Simulation summary

Crystal  Space group  System  Functional  Result  observed
PdTe$_{15}$O$_{31}$  P1, triclinic  (1 0 1) facet  r²SCAN+rVV10  surface energy 0.57 J/m²  -
bismuth selenide (Bi$_2$Se$_3$)  Pnnm, orthorhombic  -  r²SCAN+rVV10  formation energy -0.36 eV per atom  Bi2Se3 (R-3m): formation enthalpy -145.5 kJ/mol, or -0.3016 eV/atom (298.15 K, selected average of experimental determinations)
Ag$_3$GaSnO$_5$  P-1, triclinic  -  r²SCAN+rVV10  energy above competing phases 32 meV/atom  -
rubidium ferrite (RbFeO$_2$)  P2$_1$2$_1$2$_1$, orthorhombic  -  r²SCAN+U  formation energy -1.78 eV per atom  -
double perovskite Ba$_2$CaIrO$_6$  -  -  hybrid DFT (HSE06)  density 6.88 g/cm³  -
PtSb$_2$S$_4$  P4/ncc, tetragonal  -  r²SCAN+rVV10  density 5.50 g/cm³; energy above competing phases 22 meV/atom; cohesive energy 3.79 eV/atom  -
Mn$_2$IrGa  I-4m2, tetragonal  -  DFT (r2SCAN)  density 11.12 g/cm³; energy above competing phases -71 meV/atom; cohesive energy 4.57 eV/atom; states at Fermi level 0.36 per eV per atom  -
Si2CO2  Pnma  -  r²SCAN+rVV10  volume 11.2 Å³ per atom  -
Be$_3$(BO$_3$)(CO$_3$)(OH)  P1, triclinic  -  hybrid DFT (HSE06)  Young's modulus in HSE06 158 GPa; shear modulus in HSE06 63 GPa; bulk modulus in HSE06 104 GPa; Young's modulus over density 67.4 GPa cm³/g  -
Fe7Co2Be3  Immm  -  DFT (r2SCAN)  magnetic moment 1.69 μB per atom  -
AuBO$_2$  P2$_1$/c, monoclinic  ISPIN = 1  r²SCAN+rVV10  formation energy -1.49 eV per atom  -
rock salt manganese(II) oxide  -  -  DFT (r2SCAN)  bulk modulus 165 GPa  bulk modulus 153 GPa (manganosite, single crystal, 298 K, adiabatic)
Ga$_2$Ge$_3$Bi$_5$  R-3m, rhombohedral  -  r²SCAN+rVV10  volume 31.0 Å³ per atom  -
CoTiN  P4/nmm, tetragonal  j: 0.4, double counting: fixed, bands: r2scan, kelvin: 600  r²SCAN+DMFT at 600 K with J = 0.4 eV and a fixed double counting  magnetic ions' share of the states at the poorer edge of the gap by DMFT, taken as 0 if there is no gap or a wide band sets it 0.00 %  -
Os$_2$FeSi  Fm-3m, cubic  -  DFT (r2SCAN)  magnetic moment 1.01 μB per atom  -
Ta$_4$Ni$_3$PtB$_4$  Pm, monoclinic  -  DFT (r2SCAN)  formation energy -0.65 eV per atom  -
Sr2GeO3  Pnma  -  DFT (r2SCAN)  energy above competing phases 29 meV/atom  -
CsScS$_2$  C2/c, monoclinic  -  G0W0@r²SCAN  least direct gap by G0W0 from r2SCAN 4.94 eV; excess of the least direct gap over the band gap by G0W0 from r2SCAN 0.21 eV  -
Mg2Nb3W5  P21/m  -  DFT (r2SCAN)  magnetic moment 0.00 μB per atom  -
Na$_2$MgMoO$_4$  Pmn2$_1$, orthorhombic  -  DFT (r2SCAN)  shear modulus 39 GPa; Young's modulus 102 GPa  -
RbCdInBi2  P21/m  -  r²SCAN+rVV10  formation energy -0.28 eV per atom  -
Nb5B3  Amm2  -  DFT (r2SCAN)  magnetic moment 0.00 μB per atom  -
SbI$_5$Cl$_4$  P1, triclinic  -  optB86b-vdW  density 4.14 g/cm³; energy above competing phases 36 meV/atom  -
Li(CF$_4$)$_3$(PF$_6$)  P-1, triclinic  -  GW (G0W0@r²SCAN)  computed band gap 14.03 eV  -